Simulation summary

Al2GaBN4 (space group P3m1, trigonal) by r²SCAN-L -> electron effective mass m* 0.32 m_e
AgCu3Rb2Fr2Te4 (space group Cm, monoclinic) by SCAN+rVV10 -> electron effective mass m* 0.09 m_e
ZnMg3CdS2Te3 (space group Cm, monoclinic) by WC -> electron effective mass m* 0.15 m_e
PbSrCl4 (space group P4/mmm, tetragonal) by DFT (PBEsol) -> electron effective mass m* 0.42 m_e
Ca3CdO4 (space group Pmmm) by DFT-LDA -> electron effective mass m* 0.36 m_e
HgPbSe2 (space group R3m, rhombohedral) by TPSS -> electron effective mass m* 0.33 m_e
AlGaAg2O4 (space group P-3m1, trigonal) by DFT (PBEsol) -> electron effective mass m* 0.40 m_e
BaMg3S4 (space group P63/mmc) by optB88-vdW (remark: doubtful) -> electron effective mass m* 0.34 m_e
Be3PbTeSSe2 (space group Cm, monoclinic) by DFT (PBEsol) -> electron effective mass m* 0.42 m_e
Pb6SSe3Te2 (space group C2/m, monoclinic) by r2SCAN meta-GGA (remark: doubtful) -> electron effective mass m* 0.17 m_e
Zn2CdMg2Se5 (space group I-4m2, tetragonal) by DFT (PBEsol) -> electron effective mass m* 0.12 m_e
Ga2ZnTe2Se2 (space group C2, monoclinic) by DFT (PBEsol) -> electron effective mass m* 0.19 m_e